Simulation summary

| crystal | symmetry | case | functional | ionization energy [eV] |
|---|---|---|---|---|
| (010)-oriented monoclinic ZnCd3Se3Te surface | Cm | t_film = 6.4 Å | HISS | 6.50 |
| (11-20)-oriented rhombohedral Zn2CdS3 surface | R3m | t_film = 5.8 Å | r2SCAN meta-GGA | 6.33 |